Simulation summary

LaHg₂I₃ (Cmcm, #63) by r²SCAN+rVV10, averaged at 300 K → ⟨m_h*⟩ 0.28 mₑ
spinel CdAl₂O₄ by r²SCAN, averaged at 300 K → ⟨m_h*⟩ 1.54 mₑ
BiCl3 (P6322) by r²SCAN+D4, averaged at 300 K → ⟨m_h*⟩ 1.36 mₑ
Tl2O (R-3m) by r²SCAN, averaged at 300 K → ⟨m_h*⟩ 0.33 mₑ